[HSE06 hybrid DFT] tetragonal Al3Mn4Ta [P4/mmm], (110)-oriented surface, slab thickness = 10.6 Å (remark: doubtful: it includes the strain energy of another functional's geometry): γ_surf = 1.70 J/m^2
[DFT (PBEsol)] tetragonal B3N2As [I-4m2], (100)-oriented surface, slab thickness = 8.5 Å: γ_surf = 0.42 J/m^2
[HSE06 hybrid DFT] orthorhombic Si3C2Ge [Pmn2_1], (110)-oriented surface, slab thickness = 8.9 Å (remark: doubtful: it includes the strain energy of another functional's geometry): γ_surf = 1.80 J/m^2
[mBEEF] orthorhombic GaZn2La3 [Cmmm], (100)-oriented surface, slab thickness = 10.5 Å (remark: doubtful: it includes the strain energy of another functional's geometry): γ_surf = 0.72 J/m^2
[OFR2] RuRh4 [R-3m], (10-11) surface, 4.6 Å film (remark: doubtful: it includes the strain energy of another functional's geometry): γ_surf = 2.73 J/m^2
[r2SCAN meta-GGA] tetragonal ZnRhHfSc [P4mm], (110)-oriented surface, slab thickness = 6.9 Å: γ_surf = 1.60 J/m^2
[DFT (PBEsol)] VPtB [Cmcm], (001) surface, 5.8 Å film: γ_surf = 3.06 J/m^2
[DFT (PBEsol)] monoclinic Nb3Ta8 [C2/m], (110)-oriented surface, slab thickness = 13.3 Å: γ_surf = 2.78 J/m^2